Task: estimate the r2SCAN+rVV10 with HSE06 band edges result for substitutional germanium on the zinc site (Ge(Zn)) in MgZnSe2 (space group P-4m2, tetragonal) (ordered alloy).
Answer: zero phonon line (electron capture at charge +1) 1.52 eV, relaxation energy (electron capture at charge +1) 0.46 eV, mean phonon energy (electron capture at charge +1) 25 meV, lower bound on the Huang Rhys factor (electron capture at charge +1) 18.3, classical barrier to nonradiative capture (electron capture at charge +1) 0.60 eV and emission width at 300 K (electron capture at charge +1) 0.38 eV

Task: estimate the r2SCAN with HSE06 band edges result for substitutional rhenium on the zirconium site (Re(Zr)) in zircon-type ZrSiO4.
Answer: zero phonon line (electron capture at charge +1) 3.29 eV, relaxation energy (electron capture at charge +1) 1.56 eV, mean phonon energy (electron capture at charge +1) 64 meV, lower bound on the Huang Rhys factor (electron capture at charge +1) 24.3, classical barrier to nonradiative capture (electron capture at charge +1) 0.48 eV and emission width at 300 K (electron capture at charge +1) 0.81 eV

Q: What does r2SCAN with HSE06 band edges give for Ag on Zn's site in MgZnO2 (space group Pmc21) (an ordered alloy) (remark: this method missed its lab check on levels)?
A: The zero phonon line (hole capture at charge -1) is 1.98 eV, the relaxation energy (hole capture at charge -1) is 0.57 eV and the classical barrier to nonradiative capture (hole capture at charge -1) is 0.86 eV.